DFT results

Q: What does rev-vdW-DF2 give for Ir(CH$_{2}$CHCH$_{2}$)(CO)$_{3}$* + O* → Ir(CH$_{2}$CHCH)(CO)$_{3}$* + OH* on Ir(111) (7.4 O/nm² precoverage) (in-plane cell area 1.61 nm²) (remark: this method missed its lab check on clean surfaces' barriers; a ligand is bound by another atom than usual; an adsorbed state may be short-lived; the barrier may be far too high, as the path may not begin at the reactant's lowest pose)?
A: The activation barrier with respect to the separately adsorbed reactants is 1.70 eV.

Q: What does RPBE//rev-vdW-DF2 give for the reaction Ru(dmbd)(CO)3* + O* → Ru(CH3C(CH2)C(CH2)CH2)(CO)3* + OH* on Ru(10-15) precovered with 5.9 O per nm² (1.69 nm² cell, dmbd: 2,3-dimethylbutadiene) (remark: the search may have missed a lower arrangement of the layer)?
A: The activation barrier with respect to the separately adsorbed reactants is 1.66 eV.